Simulation summary

Within WC, the tetragonal Al2SiS(1 1 0) surface in I-42d, No. 122 (3.9 Å thick) (remark: doubtful: it includes the strain energy of another functional's geometry) is found to have a surface energy of 0.66 J/m².

the orthorhombic Cu2SiS3(0 1 0) surface in Fdd2, No. 43 (5.5 Å thick) was studied in HSE06, where its surface energy equals 0.43 J/m².

Within r²SCAN, the (101) surface of Ba5Mg4Ga in P4/mmm (8.1 Å film) is found to have a surface energy of 0.47 J/m².

the tetragonal Al3Co4Fe(1 1 0) surface in P4/mmm, No. 123 (10.0 Å thick) was studied in LDA (remark: doubtful: it includes the strain energy of another functional's geometry), where its surface energy equals 2.73 J/m².

the orthorhombic La4SbSe2S(1 1 0) surface in Imma, No. 74 (12.2 Å thick) was studied in r²SCAN, where its surface energy equals 0.54 J/m².

Within r2SCAN+D3(BJ), the (001) surface of BaIn2Ir4Sn4 in I-42m (9.6 Å film) is found to have a surface energy of 1.56 J/m².

the tetragonal Zn2AuMg(1 0 0) surface in I-4m2, No. 119 (6.1 Å thick) was studied in GGA-PBEsol, where its surface energy equals 1.06 J/m².

Within r2SCAN+SOC, the tetragonal Y2MgSe3(0 0 1) surface in I4/mmm, No. 139 (8.6 Å thick) (remark: doubtful: it includes the strain energy of another functional's geometry) is found to have a surface energy of 0.89 J/m².